We ran r²SCAN on grain-boundary Ru in fcc Cu, S11 (113)[1-10] symmetric tilt boundary (Cu-site substitution, d = 2.2 Å from the GB plane, GB area per solute 0.85 nm²) (remark: this method missed its lab check) and found that its solute segregation energy, referenced to a substitutional site in bulk Cu (negative values favour segregation) is 0.04 eV.